First-principles data

compound & system & theory & remark & result \\
\hline
clean Pt(111) surface & reaction C4H7O* → C3H7* + CO* at a full inhibitor layer of butanal (bound by butanal → C4H7O* + ½ H2; 5.4 per nm²), 1.67 nm² cell & r2SCAN+rVV10 & this method missed its lab check on layers' densities and losses; the reference surface relaxed to a lower form & activation energy barrier 1.68 eV \\
clean Mo(110) surface & H2 adsorbed on a full inhibitor layer of C6H6 (bound by C6H6 → C6H5* + ½ H2; 2.6 per nm²), 1.54 nm² cell, gas at 10 Pa & transition-state theory on rev-vdW-DF2//r2SCAN+rVV10 & r2SCAN+rVV10 missed its lab check on layers' densities and losses & log₁₀ of the equilibrium fractional surface coverage of the undissociated molecule at 250 °C, reactions excluded -8.1 \\
amorphous HfO₂ with 6.7 OH/nm² & reaction O-[C3H9Si]* + GaMe3 → O-GaMe2* + [C3H9Si]Me (GaMe3 = trimethylgallium) at a full inhibitor layer of (dimethylamino)trimethylsilane (bound by SiMe3(NMe2) + H* → SiC3H9* + C2H7N; 2.5 per nm²), 1.19 nm² cell, gas at 10 Pa & transition-state theory on HSE06-D3(BJ)//r2SCAN+rVV10 & not checked against measurements; one patch of a glass that a learned potential made; with estimated vibrations & log10 of the forward rate constant from the adsorbed state (s⁻¹) at 250 °C -12.3 \\
disordered RuO2 layer on Ru(0001), with 3.8 OH per nm² (a model of ruthenium's native oxide) & reaction Hf(NEtMe)4 → C12H31HfN4* + H* (by C-H scission; Hf(NEtMe)4 = tetrakis(ethylmethylamido)hafnium), 1.57 nm² cell & optB88-vdW//r2SCAN+rVV10 & r2SCAN+rVV10 missed its lab check on barriers; a lower, reacted state exists; a structure isn't fully relaxed; includes a change of the surface's moments; includes a rearrangement of the surface; its electronic state is in doubt; one patch of a glass that a learned potential made & activation barrier from the adsorbed state 0.10 eV \\